Calculations on sulvanite (VCu₃S₄) with RPBE yield a formation energy of -0.59 eV atom⁻¹.